MoHfS4 (space group Cmmm) by LAK -> density of states within about 0.2 eV of the Fermi energy 0.800 states/eV per atom